{"formula": "monoclinic Al3Ca2Cu2", "sg": "C2/m", "xc": "r²SCAN", "reflectivity at 450 nm [%]": 57, "reflectivity at 550 nm [%]": 56, "reflectivity at 633 nm [%]": 60, "reflectivity at 650 nm [%]": 60}
{"formula": "monoclinic HfP3Sc2", "sg": "C2/m", "xc": "r²SCAN", "reflectivity at 450 nm [%]": 41, "reflectivity at 550 nm [%]": 36, "reflectivity at 633 nm [%]": 33, "reflectivity at 650 nm [%]": 33}
{"formula": "monoclinic GeLaRh", "sg": "P2_1/c", "xc": "r²SCAN", "reflectivity at 450 nm [%]": 46, "reflectivity at 550 nm [%]": 51, "reflectivity at 633 nm [%]": 55, "reflectivity at 650 nm [%]": 56}
{"formula": "orthorhombic BiHf5", "sg": "Cmmm", "xc": "r²SCAN", "reflectivity at 450 nm [%]": 49, "reflectivity at 550 nm [%]": 49, "reflectivity at 633 nm [%]": 54, "reflectivity at 650 nm [%]": 54}
{"formula": "AuNb2Se4", "sg": "P3m1", "xc": "r2SCAN+rVV10", "reflectivity at 450 nm [%]": 44, "reflectivity at 550 nm [%]": 40, "reflectivity at 633 nm [%]": 37, "reflectivity at 650 nm [%]": 36}
{"formula": "Mg2AgAu3", "sg": "C2/m", "xc": "r²SCAN", "reflectivity at 450 nm [%]": 66, "reflectivity at 550 nm [%]": 70, "reflectivity at 633 nm [%]": 76, "reflectivity at 650 nm [%]": 76}
{"formula": "orthorhombic Ge2Sn2Zr5", "sg": "Cmce", "xc": "r²SCAN", "reflectivity at 450 nm [%]": 43, "reflectivity at 550 nm [%]": 45, "reflectivity at 633 nm [%]": 46, "reflectivity at 650 nm [%]": 46}
{"formula": "orthorhombic AgAu5Ga2", "sg": "Immm", "xc": "r²SCAN", "reflectivity at 450 nm [%]": 61, "reflectivity at 550 nm [%]": 70, "reflectivity at 633 nm [%]": 77, "reflectivity at 650 nm [%]": 78}
{"formula": "HfRh3Ga2", "sg": "P-3m1", "xc": "r²SCAN", "reflectivity at 450 nm [%]": 40, "reflectivity at 550 nm [%]": 43, "reflectivity at 633 nm [%]": 45, "reflectivity at 650 nm [%]": 45}
{"formula": "orthorhombic Mg4NiSn", "sg": "Immm", "xc": "r²SCAN", "reflectivity at 450 nm [%]": 69, "reflectivity at 550 nm [%]": 66, "reflectivity at 633 nm [%]": 68, "reflectivity at 650 nm [%]": 68}
{"formula": "tetragonal Al3Hf12In", "sg": "P4/mmm", "xc": "r²SCAN", "reflectivity at 450 nm [%]": 54, "reflectivity at 550 nm [%]": 61, "reflectivity at 633 nm [%]": 60, "reflectivity at 650 nm [%]": 58}
{"formula": "cubic GeMn2Ru", "sg": "F-43m", "xc": "r²SCAN", "reflectivity at 450 nm [%]": 50, "reflectivity at 550 nm [%]": 50, "reflectivity at 633 nm [%]": 54, "reflectivity at 650 nm [%]": 53}
{"formula": "orthorhombic Cu3La2Pd", "sg": "Fmmm", "xc": "r²SCAN", "reflectivity at 450 nm [%]": 49, "reflectivity at 550 nm [%]": 43, "reflectivity at 633 nm [%]": 53, "reflectivity at 650 nm [%]": 59}
{"formula": "trigonal HfTi2Zn3", "sg": "P-3m1", "xc": "r²SCAN", "reflectivity at 450 nm [%]": 47, "reflectivity at 550 nm [%]": 54, "reflectivity at 633 nm [%]": 56, "reflectivity at 650 nm [%]": 56}
{"formula": "rhombohedral GaNV2", "sg": "R3m", "xc": "r²SCAN", "reflectivity at 450 nm [%]": 46, "reflectivity at 550 nm [%]": 47, "reflectivity at 633 nm [%]": 48, "reflectivity at 650 nm [%]": 49}
{"formula": "monoclinic Se3Sn2TeY6", "sg": "C2/m", "xc": "r2SCAN+rVV10", "reflectivity at 450 nm [%]": 35, "reflectivity at 550 nm [%]": 36, "reflectivity at 633 nm [%]": 36, "reflectivity at 650 nm [%]": 36}